Computed values

- In diffusion along the [1-210] symmetric tilt boundary with a (10-11) boundary plane in hcp Ru: RPBE (remark: the same calculation in r2SCAN missed its lab check) segregation energy from its most stable site in bulk Ru (negative if bound) -0.34 eV